Relaxed structures from a DFT study of Pb on Cd's site in CdTe (F-43m)

They can include metastable forms, forms that only their symmetry keeps from distorting, and reference structures, such as a clean host or a free molecule. Many lattices were held, and may come from another functional. Learned potentials proposed many of the starting structures, and made any amorphous part.

A supercell with the defect (107 Cd, 1 Pb and 108 Te atoms, charge +2), relaxed in r2SCAN:
216
Lattice="0 0 19.6721 0 19.6724 0 -19.6724 0 0" pbc="T T T"
Cd -19.661 0 0.001
Cd -13.116 0 0.001
Cd -6.569 0 0
Cd -3.279 3.233 0
Cd -16.392 3.277 0.001
Cd -9.838 3.277 -0.001
Cd -13.115 6.546 0
Cd -16.349 9.836 0
Cd -9.883 9.837 0
Cd -13.116 13.127 0
Cd -16.391 16.396 -0.001
Cd -9.84 16.397 0.002
Cd -3.279 16.438 -0.001
Cd -19.611 6.499 0.081
Cd -6.622 13.178 0.079
Te -18.027 1.637 1.638
Te -11.473 1.641 1.639
Te -4.922 1.627 1.644
Te -14.752 4.912 1.638
Te -1.637 4.883 1.639
Te -17.999 8.198 1.642
Te -11.486 8.192 1.644
Te -14.743 11.479 1.644
Te -8.228 11.474 1.64
Te -11.477 14.759 1.638
Te -4.918 14.786 1.638
Te -14.756 18.031 1.639
Te -8.202 18.034 1.638
Te -1.635 18.043 1.644
Te -8.191 4.923 1.652
Te -4.957 8.151 1.683
Te -1.595 11.516 1.685
Te -18.037 14.749 1.652
Cd -16.386 -0.001 3.282
Cd -9.843 0.001 3.282
Cd -3.278 0 3.29
Cd -19.651 3.253 3.3
Cd -13.113 3.272 3.282
Cd -6.559 3.26 3.28
Cd -16.368 6.536 3.299
Cd -3.195 6.497 3.337
Cd -9.855 6.556 3.28
Cd -19.613 9.757 3.34
Cd -13.115 9.836 3.29
Cd -6.616 9.913 3.338
Cd -16.374 13.117 3.28
Cd -9.861 13.135 3.299
Cd -3.358 13.176 3.339
Cd -19.67 16.413 3.281
Cd -13.116 16.4 3.282
Cd -6.578 16.419 3.299
Te -14.752 1.638 4.92
Te -8.198 1.638 4.919
Te -1.641 1.637 4.924
Te -18.029 4.914 4.922
Te -11.476 4.916 4.92
Te -4.929 4.924 4.912
Te -14.752 8.198 4.924
Te -8.191 8.185 4.913
Te -18.037 11.488 4.913
Te -11.477 11.473 4.923
Te -1.627 14.748 4.914
Te -14.753 14.755 4.92
Te -8.199 14.757 4.921
Te -18.031 18.034 4.92
Te -11.476 18.034 4.919
Te -4.916 18.034 4.923
Te -1.639 8.196 4.953
Te -4.917 11.475 4.951
Cd -19.669 -0.001 6.565
Cd -13.115 0 6.561
Cd -6.561 0.001 6.563
Cd -16.386 3.271 6.565
Cd -9.84 3.275 6.56
Cd -3.278 3.277 6.559
Cd -19.651 6.537 6.584
Cd -13.114 6.554 6.564
Cd -6.56 6.556 6.576
Cd -16.391 9.835 6.56
Cd -9.839 9.837 6.559
Cd -3.279 9.836 6.603
Cd -13.116 13.118 6.563
Cd -6.578 13.135 6.582
Cd 0.002 13.117 6.577
Cd -16.39 16.397 6.561
Cd -9.843 16.401 6.564
Cd -3.279 16.396 6.559
Te -18.032 1.638 8.199
Te -11.475 1.639 8.197
Te -4.918 1.641 8.195
Te -14.752 4.917 8.199
Te -8.198 4.916 8.198
Te -1.641 4.912 8.199
Te -18.027 8.198 8.2
Te -11.473 8.197 8.195
Te -4.922 8.192 8.208
Te -14.756 11.476 8.195
Te -8.202 11.474 8.199
Te -1.635 11.479 8.208
Te -18.031 14.755 8.199
Te -11.477 14.755 8.198
Te -4.916 14.759 8.198
Te -14.754 18.033 8.197
Te -8.198 18.034 8.197
Te -1.64 18.031 8.196
Cd -16.39 0 9.836
Cd -9.84 0 9.836
Cd -3.278 0 9.835
Cd -19.669 3.272 9.837
Cd -13.115 3.275 9.837
Cd -6.561 3.273 9.835
Cd -3.278 6.546 9.836
Cd -16.386 6.554 9.838
Cd -9.843 6.554 9.835
Cd -19.661 9.836 9.836
Cd -13.115 9.835 9.836
Cd -6.57 9.836 9.836
Cd -16.388 13.118 9.836
Cd -9.843 13.118 9.836
Cd -3.279 13.127 9.836
Cd -19.669 16.4 9.835
Cd -13.115 16.397 9.836
Cd -6.561 16.4 9.835
Te -14.754 1.639 11.476
Te -8.198 1.639 11.474
Te -1.64 1.641 11.478
Te -18.031 4.917 11.475
Te -11.476 4.917 11.475
Te -4.916 4.913 11.474
Te -14.756 8.197 11.478
Te -8.202 8.198 11.474
Te -1.635 8.193 11.465
Te -18.028 11.473 11.475
Te -11.475 11.476 11.477
Te -4.922 11.48 11.464
Te -14.753 14.755 11.475
Te -8.199 14.757 11.473
Te -1.641 14.759 11.474
Te -18.032 18.034 11.475
Te -11.476 18.033 11.475
Te -4.919 18.032 11.476
Cd -19.669 0.002 13.108
Cd -13.115 0 13.111
Cd -6.561 0 13.108
Cd -16.391 3.276 13.112
Cd -9.843 3.273 13.108
Cd -3.279 3.277 13.112
Cd -6.578 6.537 13.089
Cd -19.67 6.557 13.096
Cd -13.116 6.554 13.108
Cd -16.392 9.836 13.113
Cd -9.84 9.834 13.111
Cd -3.279 9.837 13.069
Cd -19.652 13.135 13.09
Cd -13.116 13.118 13.108
Cd -6.56 13.118 13.093
Cd -16.387 16.401 13.108
Cd -9.84 16.397 13.111
Cd -3.277 16.398 13.111
Te -4.916 1.638 14.749
Te -11.477 8.198 14.749
Te -4.918 8.198 14.722
Te -14.753 11.474 14.749
Te -1.64 11.475 14.723
Te -1.641 18.034 14.749
Te -18.032 1.638 14.753
Te -11.477 1.638 14.753
Te -14.753 4.917 14.753
Te -8.199 4.915 14.752
Te -1.627 4.923 14.759
Te -18.039 8.185 14.761
Te -8.195 11.491 14.756
Te -18.03 14.757 14.752
Te -11.478 14.757 14.752
Te -4.933 14.752 14.757
Te -14.754 18.034 14.753
Te -8.199 18.035 14.752
Cd -3.358 6.497 16.333
Cd -6.622 9.757 16.33
Cd -19.614 9.914 16.336
Cd -3.2 13.177 16.331
Cd -16.388 0.001 16.39
Cd -9.843 0 16.39
Cd -3.279 0 16.381
Cd -13.116 3.273 16.39
Cd -6.578 3.254 16.373
Cd 0.001 3.259 16.392
Cd -9.862 6.537 16.373
Cd -16.375 6.556 16.391
Cd -13.116 9.836 16.382
Cd -16.369 13.135 16.374
Cd -9.858 13.117 16.391
Cd -19.652 16.418 16.373
Cd -13.116 16.4 16.39
Cd -6.56 16.415 16.391
Te -14.757 1.641 18.033
Te -8.202 1.637 18.035
Te -1.635 1.627 18.029
Te -18.039 4.924 18.022
Te -11.477 4.913 18.035
Te -4.918 4.885 18.033
Te -14.743 8.192 18.029
Te -8.23 8.198 18.033
Te -1.596 8.151 17.994
Te -18.001 11.475 18.034
Te -11.487 11.48 18.029
Te -4.971 11.527 17.981
Te -14.753 14.759 18.035
Te -8.194 14.752 18.018
Te -1.64 14.785 18.033
Te -18.028 18.034 18.035
Te -11.475 18.032 18.032
Te -4.922 18.044 18.029
Cd -6.618 6.498 19.593
Cd -19.612 13.174 19.595
Pb -3.284 9.844 19.666
